Calculated properties

net process consuming one Ru(CH2CHCHCH2)(CO)3(g) and 3/4 CH3CH(CH3)OH(g) and producing 3/4 CH3C(CH2)OH(g), 1/4 CH2CHCHCH2(g) and 3 CH2CO(g) per atom of solid Ru deposited; r²SCAN+rVV10//rev-vdW-DF2 (remark: this method missed its lab check, putting depositions too far uphill); electronic reaction energy 3.69 eV; reaction free energy with each gas at 1 bar (200 °C) 1.66 eV; reaction free energy with each gas at 1 bar (300 °C) 1.29 eV; reaction free energy with each gas at 1 bar (400 °C) 0.93 eV
reaction 2/3 Al(CH3)3(g) + MoI4(g) → Mo(s) + 2/3 AlI3(g) + 2 CH3I(g); rev-vdW-DF2 (remark: this method missed its lab check, putting depositions too far uphill); electronic reaction energy -0.89 eV; reaction free energy with each gas at 1 bar (200 °C) -1.28 eV; reaction free energy with each gas at 1 bar (300 °C) -1.36 eV; reaction free energy with each gas at 1 bar (400 °C) -1.44 eV
the reaction Rh(CH2CHCHCH2)Cp(g) + 1/4 CH3OH(g) → Rh(s) + CpH(g) + CH2CHCHCH2(g) + 1/4 CO(g); optB88-vdW//rev-vdW-DF2 (remark: this method missed its lab check, putting depositions too far uphill); electronic reaction energy 0.15 eV; reaction free energy with each gas at 1 bar (200 °C) -0.79 eV; reaction free energy with each gas at 1 bar (300 °C) -0.97 eV; reaction free energy with each gas at 1 bar (400 °C) -1.14 eV